DFT results

Crystal	Symmetry	Functional	Volume [Å³/atom]
NaAlSnPbO$_{6}$	R3, No. 146	r²SCAN	11.7
InBSb$_{2}$	P3m1, No. 156	MACE-MPA-0 (machine-learned potential)	26.3
Mg$_{6}$Se$_{4}$TeS	Cm, No. 8	SevenNet-0 (machine-learned potential)	27.4
PbCd$_{3}$Se$_{2}$Te$_{2}$	Amm2, No. 38	GGA-PBEsol	31.6